DFT results

r2SCAN gives cubic Mg4MnN4 (P-43m) (remark: doubtful) a largest spin moment on one atom of 3.288 μB. PBE predicts that FeNi5 (P-3m1) (at 2 GPa) has a lattice constant a of 2.487 Å, a lattice constant c of 12.22 Å, a density of 8.864 g/cm³, a mean distance to the nearest neighbour of 2.482 Å, a shortest distance from Fe to its first shell of neighbours of 2.487 Å and a longest distance from Fe to its first shell of neighbours of 2.499 Å. SCAN gives monoclinic Rb2Cu2Cl3Br3 (Cm) (constrained to the Cs2Cu2Cl3Br3 lattice) a largest spin moment on one atom of 0.575 μB. r2SCAN+rVV10 predicts that trigonal Mg3SSeTe (P3m1) ([11-20] axis strained by +1%, remaining dimensions unchanged) has a mean electron effective mass of 0.23 m_e.